LiTi$_{6}$N$_{7}$ (No. 148)
functional: r2SCAN
ratio of the second-largest to the largest principal plasma energy: 0.84
solar absorptance α$_{s}$ (flat surface): 44 %
light transmittance τ$_{v}$ of a layer of thickness 10 nm under daylight illumination: 71 %
localised surface plasmon Q factor (−ε$_{1}$/ε$_{2}$) for 633 nm light: 0.78
R(633 nm): 50 %
reflectance difference between polarizations at 633 nm: 2 points

Pt$_{2}$AuIn$_{3}$Sn$_{3}$ (No. 156)
functional: r2SCAN+rVV10
ratio of the second-largest to the largest principal plasma energy: 1
solar absorptance α$_{s}$ (flat surface): 36 %
light transmittance τ$_{v}$ of a layer of thickness 10 nm under daylight illumination: 17 %
localised surface plasmon Q factor (−ε$_{1}$/ε$_{2}$) for 633 nm light: 0.00
R(633 nm): 54 %
reflectance difference between polarizations at 633 nm: 2 points